Computed values

| Compound | Space group | Method | Result | measured |
|---|---|---|---|---|
| Sc<sub>5</sub>N<sub>4</sub> | C2/m, monoclinic | r²SCAN | theoretical density 4.05 g/cm^3; energy relative to competing phases 11 meV per atom; cohesive energy 6.31 eV/atom; DOS at E<sub>F</sub> 0.27 per eV per atom | - |
| Mn2Al3 | P4132 | r²SCAN | theoretical density 4.54 g/cm^3; energy relative to competing phases 92 meV per atom; cohesive energy 3.65 eV/atom; DOS at E<sub>F</sub> 0.42 per eV per atom | - |
| Tl<sub>3</sub>TaTe<sub>4</sub> | I-43m, cubic | r2SCAN+rVV10 | theoretical density 7.58 g/cm^3; energy relative to competing phases 7 meV per atom; cohesive energy 3.50 eV/atom | - |
| WCr<sub>2</sub> | I4/mmm, tetragonal | r²SCAN | theoretical density 11.85 g/cm^3; energy relative to competing phases 183 meV per atom; cohesive energy 4.80 eV/atom; DOS at E<sub>F</sub> 0.25 per eV per atom | - |
| Ti<sub>3</sub>Cu<sub>2</sub> | P4/nmm, tetragonal | r²SCAN | theoretical density 6.08 g/cm^3; energy relative to competing phases 13 meV per atom; cohesive energy 4.48 eV/atom; DOS at E<sub>F</sub> 0.54 per eV per atom | - |
| In<sub>2</sub>AlP<sub>3</sub> | I-4m2, tetragonal | r²SCAN | theoretical density 4.06 g/cm^3; energy relative to competing phases 15 meV per atom; cohesive energy 3.58 eV/atom | - |
| Pb₇Ni₈TiI₈O₄₈ | No. 1 | HSE | theoretical density 6.51 g/cm^3; energy relative to competing phases 25 meV per atom | - |
| WAl<sub>5</sub> | P6<sub>3</sub>22, hexagonal | r²SCAN | theoretical density 5.84 g/cm^3; energy relative to competing phases -25 meV per atom; cohesive energy 4.50 eV/atom; DOS at E<sub>F</sub> 0.15 per eV per atom | WAl5 (δ, hexagonal MoAl5-type): density = 5.71 g/cm³ (X-ray) |
| Ba<sub>4</sub>Si<sub>2</sub>O | P2<sub>1</sub>/m, monoclinic | r²SCAN | theoretical density 4.33 g/cm^3; energy relative to competing phases 111 meV per atom; cohesive energy 3.95 eV/atom; DOS at E<sub>F</sub> 0.19 per eV per atom | - |
| NaMn<sub>6</sub>(P<sub>3</sub>O<sub>10</sub>)(P<sub>2</sub>O<sub>7</sub>)<sub>2</sub> | P2<sub>1</sub>/m, monoclinic | r2SCAN+U | theoretical density 3.52 g/cm^3; energy relative to competing phases -3 meV per atom | - |
| MoSb<sub>7</sub>As<sub>24</sub>Te<sub>48</sub> | Cm, monoclinic | r2SCAN+rVV10 | theoretical density 5.92 g/cm^3; energy relative to competing phases 34 meV per atom; cohesive energy 2.75 eV/atom | - |
| rock-salt ThP | - | GGA-PBEsol | theoretical density 8.95 g/cm^3; energy relative to competing phases -269 meV per atom; DOS at E<sub>F</sub> 0.62 per eV per atom | density = 8.81 g/cm³ (cubic) |
| Ba<sub>2</sub>VO<sub>4</sub> | P2<sub>1</sub>/c, monoclinic | r2SCAN+U+rVV10 | theoretical density 5.44 g/cm^3; energy relative to competing phases -2 meV per atom | - |
| Ag2ZnSnTe2S2 | Fmm2 | r2SCAN+rVV10 | theoretical density 5.57 g/cm^3; energy relative to competing phases 114 meV per atom; cohesive energy 3.13 eV/atom; DOS at E<sub>F</sub> 0.05 per eV per atom | - |
| Sc<sub>4</sub>Sb<sub>3</sub> | I-43d, cubic | r²SCAN | theoretical density 5.47 g/cm^3; energy relative to competing phases 16 meV per atom; cohesive energy 4.41 eV/atom; DOS at E<sub>F</sub> 0.34 per eV per atom | - |
| GdAl2Ge2 | P-3m1 | r²SCAN | theoretical density 5.64 g/cm^3; energy relative to competing phases -47 meV per atom; cohesive energy 4.27 eV/atom; DOS at E<sub>F</sub> 0.33 per eV per atom | - |